Simulation summary

According to TM, CuAg3Co3Rh in P-4m2, no. 115 has a net magnetic moment of 0.79 μB/atom.

At the GGA-PBEsol level, delafossite CuAlO2 in R-3m (+1% uniaxial strain along [1-100]) shows an energy relative to the unstrained cell of 0.648 meV/atom and a uniaxial stress, positive in tension of 2.665 GPa.

According to r²SCAN, Zn5Mg2Se2Te5 in R3m, no. 160 has a mean electron effective mass of 0.18 m_e.

At the GGA-PBEsol level, Ni3YSi2 in P6/mmm, no. 191 (keeping the YRh3Si2 lattice) shows a net magnetic moment of 0.00 μB/atom.

According to LAK, B11 TiAg in P4/nmm (+0.8% uniaxial strain along [110]) (remark: doubtful) has a mean Fermi velocity of 4.592 10⁵ m/s.

At the HSE level, Ba2Ca2Zn2AsPBi2 in Cm shows a shortest distance from Bi to its first shell of neighbours of 2.780 Å and a longest distance from Bi to its first shell of neighbours of 2.783 Å.

According to LDA, magnesium orthostannate in Cmc21, no. 36 has a volume of 10.5 Å³/atom.

According to MN15-L, Ag14NiCo in Cmmm, no. 65 has a net magnetic moment of 0.11 μB/atom.

At the HSE level, In4PAsSb2 in Ama2, no. 40 (remark: doubtful: it includes the strain energy of another functional's geometry) shows an energy relative to the I-42m order of -0.618 meV/atom.

At the MVS level, Ca5P8 in C2/m, no. 12 ((001)-plane biaxial strain: +2%) shows a calculated band gap of 1.68 eV.

At the HSE level, MoV4Ti in Cmmm, no. 65 shows an elastic Debye temperature of 411.1 K.

According to MVS, PbCdSnTe3 in Imm2 has a calculated band gap of 0.00 eV.

According to PBEsol+DMFT, Al4Cu2CoTa in P4/mmm, no. 123 has a largest lasting moment of a d shell in the paramagnet of 0.360 μB, a largest instantaneous moment of a d shell of 1.439 μB and a mass enhancement of the quasiparticles of 1.307.

At the HSE level, ULa6O12 in R-3, no. 148 shows a calculated smallest direct gap of 3.748 eV.

According to LDA, AlHgAg2Sc4 in R-3m, no. 166 has a density of states within about 0.2 eV of the Fermi level of 0.922 states/eV per atom.

At the SevenNet-0 (machine-learned potential) level, Rh4Co in I4/m, no. 87 (keeping the IrRh4 lattice) shows a shear modulus (Hill average) of 57.25 GPa, a Young's modulus (Hill average) of 156.7 GPa, an elastic constant C11 of 257.8 GPa, an elastic constant C12 of 159.7 GPa, an elastic constant C13 of 175.9 GPa and an elastic constant C33 of 245.1 GPa.